Simulation summary

rhombohedral Ag2Sn2Te3 (No. 166)
functional: r2SCAN+rVV10
net spin moment: 0.00 Bohr magnetons per atom

monoclinic AlSi2ON3(001) surface (No. 11)
functional: DFT (r2SCAN)
surface energy γ: 1.44 J m⁻²

CaMg5Ta2O2N6 (P1)
functional: DFT (r2SCAN)
maximum thickness-extensional electromechanical coupling k_t²: 22.8 %
highest longitudinal piezoelectric charge constant: 31.0 pC/N
e_33,max: 5.48 C/m2
highest e31,f of a substrate-clamped film: 6.03 C/m2
highest longitudinal piezoelectric g constant: 93.2 mV m/N
highest thin-film figure of merit for energy harvesting (e31,f²/ε): 35.6 GPa

monoclinic LiTi3N4 (No. 12), spin-orbit: if heavy
functional: DFT (r2SCAN)
line resistivity at 8 nm linewidth and 300 K (square cross-section, r2SCAN with any spin-orbit coupling correction): 45.9 micro-ohm cm

orthorhombic Al6Sb4Te3 (No. 44)
functional: r2SCAN+rVV10
crystallographic density D_x: 4.33 g cm⁻³
formation energy with respect to competing phases: 6 meV per atom
energy of cohesion: 3.51 eV per atom

monoclinic Sb4O5Cl2 (No. 14)
functional: Meep, on r2SCAN+rVV10 with the gap of HSE06
193 nm extinction ratio as a wire-grid polarizer: 34.0 dB
transmission of the wire grid at 193 nm: 26 %

Rb2HfO3 (Pnma)
functional: r2SCAN0
theoretical E_g (direct): 5.41 eV
crystallographic density D_x: 4.81 g cm⁻³
formation energy with respect to competing phases: 92 meV per atom

monoclinic Cu2ZnGeO4 (No. 10)
functional: DFT (r2SCAN)
K_0: 164 GPa

InGaAl2Sb4 (I-4), (101) surface
functional: r2SCAN+rVV10
surface energy γ: 0.82 J m⁻²

cubic IrAlGe (No. 216)
functional: DFT (r2SCAN)
cell volume per atom: 16.7 Å³/atom

stannite Ag2CdGeSe4
functional: hybrid DFT (HSE06)
theoretical bandgap: 0.85 eV

orthorhombic BaTlP (No. 62)
functional: DFT (r2SCAN)
shear modulus G: 17 GPa
E: 44 GPa

CuB6Se2 (C2/c)
functional: hybrid DFT (HSE06)
theoretical bandgap: 1.55 eV

monoclinic Ag2HgGeSeS3 (No. 8)
functional: DFT (r2SCAN)
crystallographic density D_x: 5.77 g cm⁻³
formation energy with respect to competing phases: 14 meV per atom
energy of cohesion: 2.96 eV per atom

monoclinic Li3BC2 (No. 12)
functional: r2SCAN, from the optical spectrum
free-carrier plasma frequency ω_p: 5.26 eV

orthorhombic arsenic(V) chloride (No. 59)
functional: G₀W₀@r2SCAN, before the exciton
theoretical E_g (G0W0, no excitonic correction): 3.76 eV